Simulation summary

| Crystal | Symmetry | Case | Method | Remark | Result |
|---|---|---|---|---|---|
| TiZrRb₄P₄ | I222 | - | PBEsol+DMFT | - | theoretical bandgap energy 0.68 eV |
| Ni2Co3Ru5 | Amm2 | Amm2 order with 50% unlike pairs | OFR2 | doubtful: the average over energy may be far from the value at the Fermi level itself, and can even change the other way | N(E) within ~0.2 eV of E_F 1.351 states/eV per atom |
| Al₄B₃P₇ | Imm2 | - | GGA-PBEsol | - | bulk modulus B 110 GPa |
| NiPtFe₄ | P6/mmm | -2% biaxial strain in the (0001) plane | LDA | - | magnetic moment per atom 1.23 Bohr magnetons per atom |